Computed values

Formula & Space group & Case & Method & Ionization potential [eV] \\
\hline
Ba$_2$GeP$_2$(001) slab & P2$_1$/c & top layer Ge, then Ba, from the bulk band edges & r2SCAN+rVV10 & 3.15 \\
Bi$_2$GeSe$_4$(0001) slab & R$\bar{3}$m & top layer Se, then Bi, from the bulk band edges & DFT-HSE06 & 5.68 \\
Sn2TeSe6 & C2/m & (40-1) surface, ending in Se over Sn, from the bulk band edges & DFT-HSE06 & 5.72 \\
Ba$_3$GeO$_5$(100) slab & I4/mcm & top layer Ba, then 2 O, from the bulk band edges & DFT-r2SCAN & 2.02 \\